DFT results

Task: estimate the DFT (PBEsol) result for rhombohedral O12Sc6Te (R-3).
Answer: average electron effective mass 1.65 m0

Q: What does DFT (r2SCAN) give for rhombohedral Cd3Mg2S2Te3 (R3m)?
A: The average electron effective mass is 0.19 m0.

Task: estimate the DFT (r2SCAN) result for rhombohedral In4O9Pb3 (R32) (on the lattice of Ba3In4O9).
Answer: average electron effective mass 0.68 m0

Task: estimate the HSE06+D3(BJ) result for monoclinic C22H12S2 (P21) (+4.5% shear strain between [010] and [100]) (remark: doubtful: the cells may differ in a second way, such as a distortion that only some of them made, so their differences needn't come from the stated change).
Answer: average electron effective mass 1.45 m0

Task: estimate the DFT-LDA result for monoclinic BCl5GeH3NSi (P21/m) (at 1 GPa).
Answer: average electron effective mass 2.14 m0

Task: estimate the hybrid DFT (HSE06) result for tetragonal AsCsNa2O4 (I-42m).
Answer: average electron effective mass 0.42 m0

Task: estimate the HSE06+D3(BJ) result for triclinic C7H11NO5 (P-1) (-2% uniaxial strain along [010]) (remark: doubtful).
Answer: average electron effective mass 6.59 m0

Task: estimate the WC result for alpha-cristobalite-like CO2.
Answer: average electron effective mass 0.93 m0